DFT results

Calculations on Pb3SnSeTe3 (space group P4/mmm) (+2% biaxial strain in the (001) plane) with r²SCAN (remark: without LO-TO splitting) yield a highest zone-center phonon of 122 cm-1.
Calculations on BaPtAu4 (space group Cmmm) (at 4 GPa) with WC yield a density of states within about 0.2 eV of the Fermi level of 0.285 states/eV per atom.
Calculations on Ba₂V₂Se₂OF₂ (space group I4/mmm) with PBEsol (remark: not the ground state; doubtful: it relaxed to a cell whose proportions differ from the given one's by over 8%) yield an elastic constant C13 of 52.50 GPa, an elastic constant C33 of 98.27 GPa, an elastic constant C44 of 49.81 GPa, a largest spin moment on one atom of 0.904 μB, a Poisson's ratio (Hill average) of 0.255 and a longitudinal speed of sound in a polycrystal of 4.838 km/s.
Calculations on TiMoTaSe6 (space group P3m1) with r²SCAN yield a density of states within about 0.2 eV of the Fermi level of 0.447 states/eV per atom.
Calculations on Bi₃Sb₂S (space group P3̄m1) with SCAN yield a volume of 29.5 Å³/atom.
With PBEsol, we obtain for PbSiGe₆ (space group I4̄) (+2% biaxial strain in the (001) plane) a volume of 24.8 Å³/atom.
Calculations on Mg₅InZn (space group P4/mmm) with PBEsol yield a resistivity at 300 K of 6.7 μΩ cm.
With RPA@PBEsol, we obtain for Mn₂GaB₆ (space group R3̄m) (remark: doubtful: it includes the strain energy of another functional's geometry) a formation energy of 0.05 eV/atom.
Calculations on Sn₆SiO₈ (space group F4̄3m) (at 5 GPa) with HSE06 yield a lattice constant a of 10.05 Å, a density of 5.673 g/cm³, a mean distance to the nearest neighbour of 1.924 Å, a shortest distance from Si to its first shell of neighbours of 1.631 Å, a longest distance from Si to its first shell of neighbours of 1.631 Å and a change in volume of -9.068 %.
Calculations on Ta₄Ni₃ (space group P6/mmm) with PBEsol yield an elastic constant C33 of 455.2 GPa, an elastic constant C44 of 95.07 GPa, a highest zone-centre vibration of the computed cell of 332.9 cm⁻¹, a Poisson's ratio (Hill average) of 0.269, a longitudinal speed of sound in a polycrystal of 5.163 km/s and a transverse speed of sound in a polycrystal of 2.904 km/s.
With optB88-vdW, we obtain for SnGeSc2S5 (space group R3m) a formation energy of -1.44 eV/atom.
Calculations on BaMg2In2 (space group I4/mmm) (on the lattice of BaMg2Au2) with HSE12s yield a calculated band gap of 0.00 eV.
Calculations on V₃Pd₂ (space group I4/mmm) (on the lattice of V3Au2) with HSE06 yield a density of states within about 0.2 eV of the Fermi level of 0.582 states/eV per atom.
Calculations on ZnN₆ (space group P2₁/c) (+1% biaxial strain in the (100) plane) with rVV10 yield an energy relative to the unstrained cell of 0.323 meV/atom and a mean in-plane stress, positive in tension of 0.345 GPa.
With HSE06, we obtain for Ag5Pd (space group R32) a density of states within about 0.2 eV of the Fermi level of 0.232 states/eV per atom.
With HSE06, we obtain for K2BaMo2O8 (space group R-3m) a formation energy of -2.33 eV/atom.